Calculated properties

compound, space group, case, functional, defect formation enthalpy ΔHf [eV]
Zr2HfSiO8, I-4, "V_O^{×} (4-fold site), 24-atom host supercell, chemical potentials taken from the elemental phases", SevenNet-l3i5 (machine-learned potential), 5.76